Computed values

crystal, space group, system, theory, remark, A_iso(⁹⁵Mo) [MHz], anisotropic ⁹⁵Mo hyperfine constant b (A∥ = a + 2b) [MHz]
sapphire (aluminum(III) oxide), -, "interstitial Mo, charge +2, spin 1, about S6 symmetry, nucleus: Mo with 6 O at 2.07 Å and 2 Al at 2.30 Å, part of the defect and with the most spin", r2SCAN on HSE06 geometries, "transition-metal guests' couplings missed their lab check; the orbital term is left out, and may be large", 109, 10.7
tetragonal strontium titanium trioxide, I4/mcm, "Mo incorporated on the Ti sublattice, charge +1, spin 1/2, about C1 symmetry, nucleus: Mo with 6 O at 1.86 to 2.02 Å, part of the defect and with the most spin", HSE06, "transition-metal guests' couplings missed their lab check; some of the distortion may be the host's own; the orbital term is left out, and may be large", 86.4, 32.0